{"formula": "RuNi3Ge2", "sg": "Pmc21", "xc": "r2SCAN", "volume [Å³ per atom]": 12.3}